Computed values

the (0 1 0) Cd1 Hg1 Se3 Zn1 surface [Cm, #8] (film thickness 6.3 Å) was studied in HSE, where its surface energy equals 0.3 J/m².
Within HSE06+D3(BJ), Pb substituting for Ga (site 4 of 5) in In3Ga5Se8 [P3m1] (1 in 15) is found to have a calculated gap between filled and empty levels of 0.251 eV and a largest spin moment on one atom of 0.132 μB.
Within DFT-LDA, a nanosheet of Cl1 Zr1 [P-3m1, #164] (3-layer-thick film) is found to have a calculated band gap of 0.0 eV.
Within HSE, neutral antisite Ni on the Au sublattice (Ni_Au) in Au2 Ni3 Sn2 [R-3m, #166] (28-atom simulation cell) is found to have a density of states within about 0.4 eV of the Fermi level of 0.376 states/eV per atom.
Within r²SCAN, Cu1 Ga1 Mn1 [P63/mmc, #194] is found to have a density of states within about 0.2 eV of the Fermi level of 0.489 states/eV per atom, a spin polarisation near the Fermi level of -54.80 % and a largest spin moment on one atom of 3.812 μB.
Within r²SCAN, Pd substituting for Ta (site 2 of 2) in 6R-TaSe2 [R3m] (1 in 8) is found to have a density of states within about 0.4 eV of the Fermi level of 0.334 states/eV per atom.
Within r²SCAN, a sheet of Hf3PtS8 [P2/m] (1 layer) is found to have an ionization energy of 6.5 eV.
Measurements on undoped MgF2 (P42/mnm) find a band gap of 12.0 eV. O substituting for F in rutile MgF2 [P42/mnm] (3.12% O) was studied in HSE, where its calculated widest gap near the Fermi level equals 4.440 eV, its calculated gap between filled and empty levels equals 4.440 eV, its net spin moment of the cell equals 1 μB and its largest spin moment on one atom equals 0.812 μB.
The (110) surface of K2NaIrH6 [Fm-3m] (8.5 Å film) was studied in DFT-LDA, where its ionization energy equals 4.4 eV.
A (101)-oriented film of Pt1 Te1 (approx. thickness 14 Å, S instead of the outermost Te) was studied in HSE, where its calculated band gap equals 0.8 eV.
the (1 0 0) Fe2 Ir1 surface [C2/m, #12] (film thickness 8.3 Å) was studied in HISS, where its calculated band gap equals 0.0 eV.
A (110)-oriented film of Fr2 Se1 (approx. thickness 15 Å, Cs instead of the outermost Fr) was studied in HSE12, where its ionization energy equals 3.7 eV.
Within HSE, the (1 1 0) Cu5 La4 Y1 surface [P4/mmm, #123] (film thickness 10.0 Å) (remark: doubtful: it includes the strain energy of another functional's geometry) is found to have a surface energy of 0.8 J/m².
S substituting for Cl in CrFCl2 [Immm] (1 in 16) was studied in rVV10, where its calculated gap between filled and empty levels equals 0.460 eV.
Within GGA-PBEsol, MnHfSb2 [P-3m1] is found to have a longitudinal speed of sound in a polycrystal of 3.836 km/s, a transverse speed of sound in a polycrystal of 2.249 km/s and an elastic Debye temperature of 267.4 K.
Within DFT-LDA, neutral interstitial C (C_i) in Cu5 Pd1 Zn6 [Cmmm, #65] (36-atom simulation cell) is found to have a density of states within about 0.4 eV of the Fermi level of 0.275 states/eV per atom.